Q: What does DFT-r2SCAN give for Mo segregated at the Σ9 (221)[1-10] symmetric tilt grain boundary in fcc Rh (solute at the Rh site with the most free volume, 1 atom per 0.87 nm²) (remark: this method missed its lab check)?
A: The energy change on moving the solute from a substitutional site in bulk Rh to the segregation site is 0.08 eV.

Q: What does DFT-PBEsol give for Mn at the Rh(111)/TiN(001) coincidence interface (1 solute per 1.00 nm², 16:11 surface unit cell match, twist angle 4.3°, TiN strain 2.4% and -0.8%) (remark: not checked against measurements; an idealized interface, with no sites tried inside the TiN)?
A: The segregation energy at the most stable site, relative to a substitutional site in bulk Rh (negative = favorable segregation) is -0.04 eV.